{"formula": "a-In-Zn-O (cation ratio In:Zn = 5:1)", "case": "O atom (bonded to 3 In at 2.11 Å), defect-free, quenched sample 5", "xc": "LAK on r2SCAN geometries", "remark": "such values missed their lab check; a learned potential made the glass", "¹⁷O quadrupolar coupling constant C_Q [MHz]": 2.90}
{"formula": "zinc-blende AlAs", "sg": "F-43m", "case": "Si on Al's site next to a vacancy of As, in its lowest form at each charge", "xc": "DD-r2SCAN", "remark": "not checked against measurements", "P_min (q = 0), lowest principal value of the elastic dipole tensor P_ij (P > 0 for expansion) [eV]": -17.0, "intermediate principal elastic dipole component, charge 0 (sign convention: positive = expansive) [eV]": -17.0, "P_1 in the 0 charge state (elastic dipole principal values ordered P_1 ≥ P_2 ≥ P_3, positive for dilatation of the crystal) [eV]": 1.0}